compound; symmetry; system; theory; result
InGa3As4; Pmm2; +1% biaxial strain in the (010) plane, other dimensions held; DFT (r2SCAN); "E_strained − E_unstrained 2.442 meV atom⁻¹; average in-plane normal stress (+ tensile, − compressive) 1.587 GPa"
ZnTe; -; -1.2% uniaxial strain along [001]; PBEsol+D3(BJ); "E_strained − E_unstrained 0.431 meV atom⁻¹; σ_uniaxial (tensile > 0) -0.424 GPa"
2H-MoTe2; P63/mmc; -3% biaxial strain in the (0001) plane; r2SCAN+rVV10; "E_strained − E_unstrained 24.22 meV atom⁻¹; average in-plane normal stress (+ tensile, − compressive) -5.143 GPa"
CsRbLi2I4; Imm2; -1% biaxial strain in the (100) plane; rSCAN; "E_strained − E_unstrained 0.620 meV atom⁻¹; average in-plane normal stress (+ tensile, − compressive) -0.231 GPa"